Simulation summary

crystal  symmetry  system  method  result  measured
Mn4Co8Si3B  Pm-3m  -  r²SCAN  crystal density 7.76 g/cm^3; energy relative to competing phases 101 meV per atom; cohesive energy 4.77 eV per atom; N(EF) 0.32 per eV per atom  -
orthorhombic Cd2Zn3O5  Pmn2_1  -  r²SCAN  crystal density 6.74 g/cm^3; energy relative to competing phases 23 meV per atom; cohesive energy 3.54 eV per atom  -
monoclinic NaAuHfO3  C2/m  -  r²SCAN  crystal density 8.95 g/cm^3; energy relative to competing phases 55 meV per atom; cohesive energy 5.59 eV per atom  -
monoclinic CoMn2S3  Cm  -  r2SCAN+rVV10  crystal density 3.69 g/cm^3; energy relative to competing phases 30 meV per atom; cohesive energy 4.39 eV per atom  -
tetragonal OsV2O6  P-42_1m  spin-restricted  r²SCAN  crystal density 7.18 g/cm^3; cohesive energy 5.92 eV per atom; N(EF) 0.255 per eV per atom  -
orthorhombic Mo4C  Pmn2_1  -  r²SCAN  crystal density 9.52 g/cm^3; cohesive energy 6.02 eV per atom; N(EF) 0.501 per eV per atom  -
Bi2Mg4O9  P-3c1  -  r²SCAN  crystal density 6.36 g/cm^3; energy relative to competing phases -8 meV per atom; cohesive energy 4.50 eV per atom  -
BaCu3PSe5  P21/m  -  r²SCAN  crystal density 4.83 g/cm^3; energy relative to competing phases 128 meV per atom; cohesive energy 3.55 eV per atom  -
monoclinic Ba3Zn3N4  C2/m  -  r²SCAN  crystal density 4.86 g/cm^3; energy relative to competing phases 182 meV per atom; cohesive energy 3.33 eV per atom  -
trigonal BiInNbTe5  P3  -  r2SCAN+rVV10  crystal density 6.68 g/cm^3; energy relative to competing phases 42 meV per atom; cohesive energy 3.44 eV per atom; N(EF) 0.30 per eV per atom  -
monoclinic ZrSn2O4  P2_1/c  -  r2SCAN+rVV10  crystal density 5.60 g/cm^3; energy relative to competing phases 79 meV per atom; cohesive energy 5.86 eV per atom  -
Zn3O2(CO3)  P2/m  -  r2SCAN+rVV10  crystal density 5.37 g/cm^3; energy relative to competing phases 62 meV per atom; cohesive energy 4.58 eV per atom  -
monoclinic SrNi4Si  C2/m  -  r²SCAN  crystal density 6.30 g/cm^3; energy relative to competing phases 138 meV per atom; cohesive energy 4.38 eV per atom; N(EF) 0.61 per eV per atom  -
1T-NbS2  -  -  optB86b-vdW  crystal density 4.57 g/cm^3; energy relative to competing phases 35 meV per atom; N(EF) 0.59 per eV per atom  NbS2 (rhombohedral, R3m): density = 4.4 g/cm³ (298 K)
triclinic Mn2ScWO6  P1  -  r2SCAN+U  crystal density 6.25 g/cm^3; energy relative to competing phases 44 meV per atom  -
rhombohedral Mg3Ga2O4  R-3m  -  r²SCAN  crystal density 4.26 g/cm^3; energy relative to competing phases 188 meV per atom; cohesive energy 4.66 eV per atom; N(EF) 0.12 per eV per atom  -